{"formula": "(2×1)-reconstructed Si0.5Ge0.5(100) surface with each dimer atom terminated by one chlorine atom", "case": "etch step (*Si)GeCl3 → *SiCl + GeCl2(g) (GeCl2 leaving; once the site has reacted with 2 Cl2), at the Ge that starts bonded to Cl at 2.18, Cl at 2.18, Cl at 2.20, Cl at 2.77 and Si at 2.53 Å, whose 2.18 Å bond breaks, whose 2.53 Å bond breaks, 1.22 nm² cell", "xc": "HSE06-D3(BJ)//r²SCAN+rVV10 with a ωB97M-V cluster correction", "remark": "r2SCAN+rVV10 missed its lab check on desorption; includes the strain of a crowded layer; may include the relief of strain in an etched pit; one random arrangement of the alloy; other bonds change too", "reaction energy (to the separated products) [eV]": -0.54, "desorption energy of the gaseous product [eV]": 0.15}
{"formula": "a single Ir adatom on monolayer h-BN", "xc": "r²SCAN+rVV10", "remark": "this method missed its lab check on barriers; the search for paths was incomplete; functionals disagree on its spin", "hopping diffusion barrier in the easiest direction [eV]": 0.171}
{"formula": "homogeneous gas reaction in which TiH2Cl2 and BH3 swap ligands to yield TiH3Cl and BH2Cl", "xc": "collision-limit rate theory on PBE0-D3(BJ)//ωB97X-D3(BJ)", "remark": "not checked against measurements; no saddle was found, and the real rate may be far lower; the pair may be trapped as a complex", "log10 of an upper bound on the rate constant in cm³ molecule⁻¹ s⁻¹ (100 °C, high-pressure limit)": -23.9, "log10 of an upper bound on the rate constant in cm³ molecule⁻¹ s⁻¹ (200 °C, high-pressure limit)": -20.7, "log10 of an upper bound on the rate constant in cm³ molecule⁻¹ s⁻¹ (300 °C, high-pressure limit)": -18.6, "log10 of an upper bound on the rate constant in cm³ molecule⁻¹ s⁻¹ (400 °C, high-pressure limit)": -17.1}
{"formula": "ZrSi2", "sg": "Cmcm", "case": "P migration by the interstitial mechanism, at rest P takes a site of Si and pushes that atom out, in the fastest direction, along [100], under 1 bar each of PH3 and H2, as if the solution stayed dilute and no compound formed", "xc": "RPBE + harmonic transition-state theory on rescaled r²SCAN geometries and vibrations", "remark": "not checked against measurements; one saddle of the network is mostly a move of host atoms, with an assumed prefactor; a lower path may have been missed", "log10 of the permeability in atoms/(m s) (100 °C)": -29.7, "log10 of the permeability in atoms/(m s) (400 °C)": -6.3, "log10 of the permeability in atoms/(m s) (800 °C)": 4.8}
{"formula": "theta-aluminum(III) oxide", "case": "interstitial Hf (Hf_{i}) diffusion, path: the lowest for long-range travel along one line, charge +2", "xc": "hybrid DFT (HSE06)", "remark": "depends on the cell's size; a rival form or path lies close; not checked against measurements", "migration volume (positive if pressure raises the barrier) [Å³]": -6.7, "slope of the migration barrier with tensile biaxial strain in the (001) plane [meV/%]": -45, "slope of the migration barrier with tensile strain under uniaxial stress along [100] [meV/%]": -105}
{"formula": "amorphous multicomponent oxide with In, Ga and Zn cations in a mole ratio of 1:4:1", "case": "O atom (of those within 4 Å) whose 1s level changes most at an O vacancy (charge 0)", "xc": "r²SCAN with half a core hole", "remark": "such values missed their lab check; a learned potential made the glass; some sites may ionize in a larger cell; some sites include a lasting rearrangement of the glass", "onset of the O K-edge absorption (where the cross-section reaches 0.25 Mb, with 1 eV broadening, calibrated to ZnO's measured peak, mean over the 3 sites where it's bonded to 1 In, 1 Ga and 1 Zn) [eV]": 531.62, "centroid of the O K-edge absorption (over 528 to 548 eV, with 1 eV broadening, calibrated to ZnO's measured peak, mean over 32 sites) [eV]": 538.98, "centroid of the O K-edge absorption (over 528 to 548 eV, with 1 eV broadening, calibrated to ZnO's measured peak, lowest of 32 sites) [eV]": 538.60, "centroid of the O K-edge absorption (over 528 to 548 eV, with 1 eV broadening, calibrated to ZnO's measured peak, highest of 32 sites) [eV]": 540.02, "scatter (1σ) of the centroid of the O K-edge absorption (over 32 sites) [eV]": 0.31, "centroid of the O K-edge absorption (over 528 to 548 eV, with 1 eV broadening, calibrated to ZnO's measured peak, mean over the 8 sites where it's bonded to 3 Ga) [eV]": 539.21}
{"formula": "BAs (F-43m) with 3.12% of the B atoms replaced by C (1.1×10²¹ cm⁻³)", "case": "neutral dopants in a periodic supercell, undoped r2SCAN lattice parameters, without SOC", "xc": "LAK on r²SCAN geometries", "remark": "not checked against measurements", "dopant scattering potential for electrons (rms matrix element times cell volume, between states 0.66 Å⁻¹ apart and 0.01 eV from the band edge) [eV Å³]": 60}
{"formula": "bixbyite diindium trioxide", "case": "Zn at the In position next to Hf at the In position (Zn_{In}–Hf_{In}), charge +1, spin 1/2, on the In site with 6 O at a mean 2.19 Å and the In site with 6 O at a mean 2.19 Å, about C1 symmetry, nucleus: In with 6 O at 2.12 to 2.34 Å, 4.77 Å from the atom with the most spin", "xc": "PBEsol on HSE06 geometries", "remark": "a lower, rearranged state exists", "quadrupole coupling eQVzz/h of ¹¹⁵In [MHz]": -113, "net spin on the atom (in its Voronoi cell) [electrons]": 0.000}
{"formula": "amorphous GaZnO_x (Ga/Zn = 5/1)", "case": "O atom (neighbours Ga at 1.89 Å (which has 4 O), Ga at 1.91 Å (5 O), Ga at 2.05 Å (5 O); 2.55 Å from the defect) at an O vacancy (charge +2; the missing O was bonded to 3 Ga and 1 Zn; nearest metals Ga at 1.9 Å, Ga at 2.3 Å, Zn at 2.5 Å, Ga at 2.8 Å and Ga at 3.0 Å)", "xc": "LAK on r²SCAN geometries", "remark": "such values missed their lab check; a learned potential made the glass; includes a lasting rearrangement of the glass", "quadrupole coupling C_Q of ¹⁷O [MHz]": 6.69, "field-gradient asymmetry η": 0.74}
{"formula": "bond-breaking step O3* → O2* + oxygen adatom on iridium (211) with a preadsorbed CH2CHCH2 density of 1.8 nm⁻²", "case": "supercell area of 1.09 nm²", "xc": "RPBE//rev-vdW-DF2", "remark": "not checked against measurements; a stray imaginary mode, so a lower structure may lie near; an adsorbed state may be short-lived; it may split as it lands", "reaction energy (each species adsorbed separately) [eV]": -2.77}
{"formula": "m-hafnium(IV) oxide", "case": "H in an interstitial position next to Sc at the Hf position (H_{i}–Sc_{Hf}), ground-state configuration in each charge state", "xc": "DD-r²SCAN", "remark": "not checked against measurements", "lowest principal value of the elastic dipole (positive if it expands the crystal) (charge 0) [eV]": -2.2, "middle principal value of the elastic dipole (positive if it expands the crystal) (charge 0) [eV]": -0.3, "highest principal value of the elastic dipole (positive if it expands the crystal) (charge 0) [eV]": 3.2}
{"formula": "tetragonal rutile tin(IV) oxide", "case": "Ni at the Sn position (Ni_{Sn}), charge -1, spin 3/2, about D2h symmetry, nucleus: O with 1 Ni at 2.01 Å and 2 Sn at 2.05 Å, 2.01 Å from the atom with the most spin, mean of 2 alike", "xc": "hybrid DFT (HSE06)", "remark": "the ground state is unsure", "principal ¹⁷O hyperfine value (smallest in size) [MHz]": -16.7, "principal ¹⁷O hyperfine value (middle in size) [MHz]": -24.2, "principal ¹⁷O hyperfine value (largest in size) [MHz]": -33.1, "core-polarization part of the isotropic ¹⁷O hyperfine coupling [MHz]": 5.96}
{"formula": "gas-phase insertion reaction of SiHCl with SiCl(CH3)3 giving CH3Si(CH3)2SiHCl2", "xc": "PW6B95-D3(BJ)//ωB97X-D3(BJ)", "remark": "the same calculation in ωB97M-V missed its lab check on activation energies", "activation enthalpy at 298 K (from separated reactants, singlet path) [kJ/mol]": 4.0}
{"formula": "rutile GeO2", "sg": "P42/mnm", "case": "interstitial Au", "xc": "hybrid DFT (HSE06)", "remark": "a lower state may be missing; this method missed its lab check", "lowest stable charge [e]": 0.00}
{"formula": "amorphous GeS2", "case": "one HF molecule, at one cell's lowest site, centred 2.86 Å from the nearest atom of the undisturbed glass, closest contact H to S 2.09 Å", "xc": "PBE0-D3(BJ) on r²SCAN+rVV10 geometries", "remark": "not checked against measurements; a learned potential made the glass", "solution energy (from the free gas, negative if bound) [eV]": -0.41}
{"formula": "ZnInGaO4", "sg": "R3m", "case": "Mn on Ga's site, ordered model, neutral, 4 unpaired electrons, 1e20 defects/cm³", "xc": "PBEsol (partly with r²SCAN force constants) + T-matrix and Boltzmann transport", "remark": "the same calculation in r2SCAN missed its lab check; leaves out scattering by the defect's spin or reorientation; the real, disordered material conducts heat much less well", "lattice thermal conductivity at 300 K (perpendicular to c) [W/(m K)]": 24.8, "lattice thermal conductivity at 300 K (along c) [W/(m K)]": 16.5}